CdNa$_2$H$_4$ (space group Pbam, #55)
functional: DFT (r2SCAN)
magnetic moment per atom: 0.00 μB per atom

Ni$_3$NaO$_6$Br (space group P1, #1)
functional: r2SCAN+rVV10
magnetic moment per atom: 0.00 μB per atom

LiH$_7$S$_4$O$_{16}$ (space group P$\bar{1}$, #2)
functional: r2SCAN+rVV10
magnetic moment per atom: 0.00 μB per atom

EuP2N4 (space group Ama2)
functional: DFT (PBE)
magnetic moment per atom: 1.00 μB per atom